DFT results

We ran SevenNet-l3i5+D3(BJ) (machine-learned potential) on neutral interstitial Bi (Bi(i)) in Y4Sb3Bi (Pm-3m, cubic) (32-atom cell, from the pure elements) and found that its E_f is 3.22 eV. When Ti2IrGe2 (P4/mnc, tetragonal) is calculated with r²SCAN+SOC, the density of states N(E) averaged over approximately E_F ± 0.4 eV is 0.644 states/eV per atom. When the neutral F vacancy (VF) in sodium hexafluorostannate(IV) (P-31m, trigonal) (27-atom cell) is calculated with DFT-r2SCAN, the maximum atomic displacement in the host lattice is 0.145 Å. We ran SevenNet-l3i5 (machine-learned potential) on a neutral Ba vacancy (site 2 of 2) in Ba6NO3F2 (C2/m) (36-atom cell, from the pure elements) and found that its E_f is 0.57 eV. When BaAl2Si2(101) surface (I4/mmm, tetragonal) (12.0 Å film) is calculated with DFT-r2SCAN, the WF is 4.22 eV. We ran DFT-HSE06 on MgHgSe2 (P1, triclinic) and found that its calculated maximum bandgap in the neighbourhood of the Fermi energy is 1.717 eV and its calculated E_gap (HOMO-LUMO) is 1.717 eV. When the (100) surface of Pb2HfRuO6 (I4/m) (8.5 Å film) is calculated with HSEsol, the electron affinity (EA) is 4.14 eV. We ran HISS on NbMoAl2 (P4mm, tetragonal) and found that its density of states N(E) averaged over approximately E_F ± 0.4 eV is 0.459 states/eV per atom, its arithmetic mean of the Voigt and Reuss shear moduli is 65.24 GPa, its Hill-averaged Young's modulus is 172.9 GPa, its ν_H is 0.325, its aggregate compressional wave velocity V_P is 6.343 km s⁻¹ and its isotropic aggregate V_S is 3.228 km s⁻¹. We ran DFT-PBEsol on a neutral Y vacancy in SrCa2YSe4 (P2/m) (32-atom cell) and found that its density of states N(E) averaged over approximately E_F ± 0.4 eV is 0.147 states/eV per atom. We ran r²SCAN+rVV10 on Mn incorporated on the Cu sublattice (MnCu) in TiCu3 (P6_3/mmc, hexagonal) (1 in 18) and found that its density of states N(E) averaged over approximately E_F ± 0.4 eV is 0.754 states/eV per atom. When TiMnFeCo (F-43m, cubic) is calculated with SevenNet-0 (machine-learned potential), the arithmetic mean of the Voigt and Reuss shear moduli is 38.23 GPa, the Hill-averaged Young's modulus is 104.7 GPa, the single-crystal elastic constant C11 is 175.3 GPa, the single-crystal elastic constant C12 is 111.7 GPa, the single-crystal elastic constant C44 is 43.22 GPa and the ν_H is 0.369. When In substituting for Mg in MgZn2S2Se (Cm) (1 in 6) is calculated with DFT-PBEsol (remark: doubtful: the cell isn't fully relaxed), the calculated maximum bandgap in the neighbourhood of the Fermi energy is 1.522 eV and the calculated E_gap (HOMO-LUMO) is 0.000 eV. When neutral antisite Ru on the Mg sublattice (RuMg) in MgTaRuCo (F-43m, cubic) (32-atom cell) is calculated with DFT-PBEsol, the density of states N(E) averaged over approximately E_F ± 0.4 eV is 0.518 states/eV per atom, the spin polarization P close to the Fermi level is 3.55 %, the net spin magnetisation per cell is 2.588 μB and the maximum local spin moment is 0.538 μB. When Pb incorporated on the Fe sublattice (PbFe) in ferric fluoride (I4_1/amd, tetragonal) (1 in 8) is calculated with DFT-PBEsol (remark: doubtful: the moment doesn't fit the electron count, so bands are partly filled on this k-mesh), the net spin magnetisation per cell is 4.244 μB and the maximum local spin moment is 3.973 μB. When Se incorporated on the C sublattice (SeC) in Ti3ZnCN (P-3m1, trigonal) (1 in 8) is calculated with DFT-r2SCAN, the substitution energy E_sub is 2.31 eV. We ran DFT-r2SCAN on HfVGa(100) surface (P4/nmm, tetragonal) (5.5 Å film) and found that its surface energy γ is 2.46 J/m2. When Sb substituting for Ge (site 2 of 3) in Ca2Pt3PdGe4 (C222) (1 in 12) is calculated with DFT-PBEsol, the density of states N(E) averaged over approximately E_F ± 0.4 eV is 0.477 states/eV per atom. When CdGa4O7 (C2/c, monoclinic) is calculated with DFT-PBEsol, the B_0 is 120 GPa. We ran DFT-r2SCAN on a neutral Sn interstitial in Pb5Sn3SSe7 (Pm) (32-atom cell, from the pure elements) and found that its E_f is 2.52 eV. We ran MS1 on WCrB2 (I4_1md, tetragonal) and found that its density of states N(E) averaged over approximately E_F ± 0.4 eV is 0.420 states/eV per atom. When La2AsSe(110) surface (P4/mmm, tetragonal) (6.1 Å film) is calculated with optB88-vdW, the calculated band gap E_g is 0.00 eV. When V4GaC3 (P6_3/mmc, hexagonal) is calculated with DFT-r2SCAN, the ΔH_f is -0.65 eV atom⁻¹. We ran SOGGA on Ti2Co2Cu (P4/mbm, tetragonal) and found that its ΔH_f is -0.24 eV atom⁻¹. When Mo7W2Ir3Pt3Al9 (P1, triclinic) is calculated with r²SCAN+SOC (remark: doubtful: it includes the strain energy of another functional's geometry), the energy of mixing ΔE_mix (reference states: Mo3IrPtAl3 and W3IrPtAl3, both in space group P3) is 0.636 meV per atom. When Ta incorporated on the Hf sublattice (TaHf) in HfCoAl2 (P4/mmm, tetragonal) (1 in 8) is calculated with DFT-HSE06, the density of states N(E) averaged over approximately E_F ± 0.4 eV is 0.370 states/eV per atom, the spin polarization P close to the Fermi level is -21.59 % and the maximum local spin moment is 1.408 μB. When K2CN2 (C2/m) is calculated with DFT-HSE06, the calculated band gap E_g is 4.46 eV. We ran r²SCAN+D3(BJ) on Nb2WSeS5 (Cm) and found that its ΔH_f is -1.03 eV atom⁻¹. We ran DFT-r2SCAN on PbZnTe2 (P3m1) and found that its calculated band gap E_g is 0.53 eV. We ran PET-OMAD-S (machine-learned potential) on P substituting for As in IrAs3 (Im-3) (1 in 24) and found that its substitution energy E_sub is -0.27 eV. When Ta7BiGa4C4 (P-3m1, trigonal) (far pair) is calculated with DFT-PBEsol, the shortest Bi–Bi distance is 5.345 Å. When a sheet of AlPSe3 (R3) (1 layer) is calculated with vdW-DF3-opt2 (remark: doubtful: it includes the strain energy of another functional's geometry), the ΔH_f is -0.32 eV atom⁻¹. We ran DFT (LDA) on MnFe3 (P4/mmm, tetragonal) and found that its density of states N(E) averaged over approximately E_F ± 0.4 eV is 1.266 states/eV per atom, its spin polarization P close to the Fermi level is 34.68 % and its maximum local spin moment is 2.175 μB.